DFT results

compound  symmetry  case  theory  remark  result
LiInGe2O6  C2/c  -  r2SCAN  -  bulk modulus 93 GPa
Ge3Sb2O9  P63/m  -  r²SCAN+rVV10  -  exfoliation energy without the dispersion term 27.6 meV/Å²
SrBi2O6  P-31m  neutral O vacancy, O-rich  r2SCAN  -  formation energy 1.9 eV
Ag16ZrSi7S24  P1  -  r²SCANh  -  calculated band gap 2.4 eV
Cu3AsSe3S  Cm  -  r2SCAN  -  density 5.40 g/cm³; energy above competing phases 13 meV/atom; cohesive energy 3.35 eV/atom; states at Fermi level 0.20 per eV per atom
hexagonal GaTe  -  -  the study of doping limits (r²SCAN+rVV10, against HSE06's band edges)  -  p-type doping limit above the valence-band top -1.16 eV
ZrGe2O6  Pbcn  neutral O vacancy  r2SCAN  -  change of the net moment by a vacancy 0.00 μB
Sc3CO2  Immm  (010) surface  r2SCAN  on (010), next to C and Sc, at a higher saddle than the lowest, with the bond at 2.02 Å  transition-state energy for splitting N2 in r2SCAN 0.852 eV
RbAg2In3 intermetallic  Cmcm  -  r2SCAN  -  calculated band gap 0.0 eV
211 MAX phase Ta2AlC(0001) surface  -  sites: 2  RPA, on RPBE's structures  -  adsorption energy of CO in the RPA -2.18 eV
La2Mn2Si2C  C2/m  -  r2SCAN  -  volume 19 Å³/atom
TiTa4Nb4 intermetallic  I4/mmm  -  r2SCAN  -  density 11.77 g/cm³; energy above competing phases 26 meV/atom; cohesive energy 6.89 eV/atom; states at Fermi level 1.32 per eV per atom
Fe2Pt  I41/amd  interstitial O  r2SCAN  -  binding energy of one added O atom 2.23 eV; volume that one added O atom takes up 6.5 Å³; change of the cell's net moment with one O atom added 1.17 μB
radium vanadium oxide RaV2O6  Pnma  -  r2SCAN  -  bulk modulus 50 GPa
samarium bismuth oxide Sm3Bi5O12  P1  -  HSE06  4f levels left out  calculated least direct gap 3.61 eV; calculated band gap with spin-orbit coupling 3.39 eV
La5RhBi2 intermetallic  Pnma  (001) surface plane  r²SCAN+rVV10  -  surface energy 0.8 J/m2